Computed values

thermal ALD of NiSi2 on Si-terminated NiSi2(111) from NiCp(NO), then SiCl4, then H2, doses: 10 Pa for 2 s then 100 Pa for 10 s then 100 Pa for 10 s, with 5 s purges by a mean-field microkinetic model on rev-vdW-DF2 (worse than guessing on published processes) (remark: this model missed its lab check; growth from the precursor alone may be false; the model has no sink for the precursor's carbon, so any that stays limits growth; some by-products' volatility is assumed; saturation is unsure, as dense layers rebuild the surface; no growth of NiSi2, with solid SiO2 favoured; that may be false, as this functional puts deposition too far uphill) → net Ni growth per cycle (400 °C) 0.019 atoms/nm², net Si growth per cycle (400 °C) 0.019 atoms/nm²